AlOsMn [P4/nmm] ([100] axis strained uniaxially by -2%) was studied in optB88-vdW, where its computed electronic band gap equals 0.00 eV.
Within HSE, InO [I4/mmm] is found to have a computed electronic band gap of 1.63 eV.